First-principles data

substitutional N on an O site near the amorphous Al2O3/amorphous InGa3Zn2O8 interface, layer: amorphous InGa3Zn2O8, distance from interface 1: 6.3 Å, bonded atoms: 1 Ga + 2 In + 1 Zn by HSE06 (remark: one site in one model; a metastable level; the glass itself may hold the carrier; this method missed its lab check; includes rebonding) => vertical transition level relative to the a-InGa3Zn2O8 valence band maximum, q = 0 → -1 3.47 eV, Franck-Condon shift in the final state of the 0 → -1 charge transition 1.48 eV, vertical transition level relative to the a-InGa3Zn2O8 valence band maximum, q = -1 → 0 0.75 eV, Franck-Condon shift in the final state of the -1 → 0 charge transition 1.24 eV, mass-weighted distortion ΔQ (0/-1) 7.9 amu^½ Å